Computed values

yavapaiite-type BaO8P2Sn, -1.5% uniaxial strain parallel to [010] by DFT (PBE) (remark: doubtful) → hole effective mass (harmonic mean over directions) 2.293 mₑ
GaIn3Se4 (I-42m, #121), +1.5% uniaxial strain parallel to [001] by r2SCAN meta-GGA → mean atomic volume 27.4 Å³/atom
AlGa5P6 (P3m1, #156) by SevenNet-l3i5 (machine-learned potential) → ΔH_f -0.45 eV/atom
Al4TeSeS2, sheet by r2SCAN meta-GGA (remark: doubtful) → E_vac − E_VBM 5.64 eV
AgAu2N (P4/mmm, #123) by DFT-LDA → mean atomic volume 18.4 Å³/atom
Fe2NiPt (Cmmm, #65) by MACE-MPA-0 (machine-learned potential) → mean atomic volume 12.9 Å³/atom
Cd2ZnSeTe2 (P3m1) by DFT (PBEsol) → mean atomic volume 30.1 Å³/atom
GaLi3SrTe4 (P-43m, #215) by PET-OMAD-S (machine-learned potential) → mean atomic volume 30.8 Å³/atom